Within HSE06 with spin–orbit coupling, holes in Ba2Pd(AsO4)2 (C2/m) (remark: The holes are so heavy that they may hop rather than move in bands, which the calculation assumes) is found to have a highest power factor over relaxation time (300 K) of 10 ×10¹⁰ W/(m K² s), a highest power factor over relaxation time (600 K) of 12 ×10¹⁰ W/(m K² s) and a highest power factor over relaxation time (900 K) of 11 ×10¹⁰ W/(m K² s).